rev-vdW-DF2 gives adsorbed CH$_3$OH on Mo(110) with preadsorbed F at 10.7 atoms/nm² (slab cell with a surface area of 1.12 nm²) (remark: this method missed its lab check on clean surfaces; the layer rearranges into a lower form than its reference) an E$_{ad}$ (negative = bound) of -1.02 eV and a ΔΔE_ads vs. clean surface (positive = weaker binding) of -0.18 eV. PBE0-D3(BJ)//ωB97X-D3(BJ) gives electron attachment to an isolated WF$_2$(OH) molecule with dissociation into neutral WF$_2$ and the OH⁻ anion (remark: not checked against measurements; a ground state's spin is unsure) a minimum energy thermochemically required for the reaction at 0 K of 2.94 eV. r2SCAN gives an O atom (neighbours Ga at 1.83 Å (which has 4 O), Zn at 1.86 Å (4 O), In at 2.08 Å (5 O); 3.05 Å from the defect) at an O vacancy holding one H (charge +1; as H on metal; the missing O was bonded to 2 In, 1 Ga and 1 Zn; nearest metals In at 2.0 Å, In at 2.2 Å, Ga at 2.3 Å, Zn at 2.9 Å and Ga at 3.3 Å) in amorphous indium gallium zinc oxide with an atomic ratio of In:Ga:Zn = 3:1:2 (remark: not checked against measurements; a learned potential made the glass; without the cell's charged background, about 0.2 eV higher per unit of positive charge; with the core hole its sign may differ) an initial-state ΔBE(O 1s) vs. the O mean in the defect-free film of -0.04 eV and an initial-state ΔBE(O 1s) vs. the same atom without the defect of -1.09 eV. r2SCAN predicts that tetragonal GaMg (I4$_1$/a, #88) (at the r2SCAN equilibrium geometry) has a ρ₀λ product along a (constant mean free path approximation) of 14.3 ×10⁻¹⁶ Ω m², a ρλ along the c axis at constant λ of 24.0 ×10⁻¹⁶ Ω m² and a ρλ product (constant mean free path, from the direction-averaged conductivity) of 16.6 ×10⁻¹⁶ Ω m². HSE06 on r2SCAN geometries predicts that the O atom (of those within 4 Å) whose 1s level changes most at an O vacancy (charge +2) in amorphous indium gallium zinc oxide with an atomic ratio of In:Ga:Zn = 2:3:1 (remark: such values missed their lab check; a learned potential made the glass; some sites include a lasting rearrangement of the glass) has an absolute value of C_Q(¹⁷O), averaged over 7 sites of 4.40 MHz, a smallest magnitude of C_Q = e²qQ/h for ¹⁷O among 7 sites of 3.06 MHz, a maximum absolute nuclear quadrupole coupling constant C_Q of oxygen-17 among 7 sites of 5.68 MHz and a 1σ width of the distribution of oxygen-17 quadrupolar coupling (C_Q) magnitudes over 7 sites of 1.00 MHz. r2SCAN-D4//ωB97X-D3(BJ) gives the gas-phase dissociative ionization e⁻ + InMe(NHMe) → In(NHMe)⁺ + CH3 + 2 e⁻ (remark: not checked against measurements) a minimum energy thermochemically required for the reaction at 0 K of 7.95 eV. HSE06 on r2SCAN+rVV10 geometries predicts that a substrate-free HfO$_2$ film 6 cation layers thick, cut parallel to the (100) plane of the antipolar Pbca crystal (indices w.r.t. 10.0×5.2×5.0 Å cell, O swapped for 2 F on both sides, 1× per side per 26 Å²) (remark: not checked against measurements) has a surface formation energy (mean of both faces, relative to the crystal and free HF and H2O at 0 K) of 0.42 J m-2, an E − E$_{ref}$ (ref.: bulk monoclinic P21/c with isolated HF and H$_2$O at 0 K) of 173.8 meV per cation, a parent bulk phase energy with the monoclinic (P21/c) bulk set to zero of 57.8 meV per cation, a formation energy of the F-substituted slab from the clean slab and HF with loss of H$_2$O, per O replaced by 2 F (negative if favourable) of -2.506 eV, a magnitude of the vacuum potential step across the slab of 0.00 eV and an ionization energy shift with respect to the bare film (referenced to the bulk band edge, average of both faces) of 1.33 eV. r2SCAN+rVV10 predicts that the reaction PH3(g) → PH2* + H* (dissociative adsorption) at the two atoms of one dimer (bare Si and bare Si) on clean Si(001)-(2×1) with a subsurface Ga atom under the reaction site (in-plane supercell area 2.36 nm²) (remark: not checked against measurements; the adsorbed state is at another site) has an E$_{ads}$ before reaction (negative = bound) of -1.29 eV. B2GP-PLYP-D3(BJ)//ωB97X-D3(BJ) gives the gas-phase ion-pair formation e⁻ + AlBr3(NHMe2) → AlBr3⁻ + HNMe2⁺ + e⁻ (remark: not checked against measurements) a minimum energy thermochemically required for the reaction at 0 K of 8.54 eV. transition-state theory on r2SCAN+rVV10 (no better than guessing on published processes) gives the initial uptake of tricarbonyl(2,3-dimethylbutadiene)ruthenium after the inhibitor bis(dimethylamino)dimethylsilane (100 Pa; a full layer wherever it stays) on bare Ru(0001) versus amorphous Si3N4 with 4.3 NH2 and 4.3 NH per nm² (precursor at 10 Pa) (remark: this method missed its lab check on sticking probabilities; first steps on ideal surfaces, not a film's selectivity; one patch of a glass that a learned potential made; the slab has a lower form; this approach missed its lab check on selectivity; uptake on Ru(0001) may be too high) a log10 of the uptake rate ratio of Ru(0001) to Si$_3$N$_4$ at 150 °C of 1.3, a log10 of the uptake rate ratio of Ru(0001) to Si$_3$N$_4$ at 250 °C of 0.6 and a log10 of the uptake rate ratio of Ru(0001) to Si$_3$N$_4$ at 350 °C of 0.1. r2SCAN+rVV10 gives the reaction Sn (second layer) + Si (top layer) → Sn (top layer) + Si (second layer) (direct exchange between the top two layers; the two bonded atoms swap places directly, with no adatom or vacancy to help) on clean silicon (001) surface with a 2×1 reconstruction (in-plane supercell area 2.36 nm²) (remark: not checked against measurements; a bare dimer is flat rather than buckled in some state) an E$_a$ of 1.12 eV and an activation energy of the reverse reaction of 1.57 eV. DD-r2SCAN gives P replacing N (PN) in beta-silicon nitride (nitrogen site having 3 silicon neighbours, mean distance 1.74 Å, excess of spin-up over spin-down worth 1 μB at charge +1 and 0 μB at charge 0, charge +1 relaxed to a metastable form) (remark: one charge is never the lowest (negative U); one vibration describes it poorly; such barriers missed their lab check, and real ones can be far lower) a Marcus-theory energy barrier to hole capture, initial charge 0 of 0.02 eV.